DFT results

Ag1 Al3 Co2 [P4/mmm] by MS-PBEl → DOS near E_F (about ±0.2 eV) 0.485 states/eV per atom
La1 P2 Rh2(100) surface [I4/mmm], 8.3 Å film by HSE → DOS near E_F (about ±0.2 eV) 0.412 states/eV per atom